Ba2STe in #160 / MS0 / ΔE relative to R-3m: 57.92 meV atom⁻¹
BSe in Fm-3m / vdW-DF3-opt2 (remark: doubtful: it includes the strain energy of another functional's geometry) / ΔE relative to R-3m: 1044 meV atom⁻¹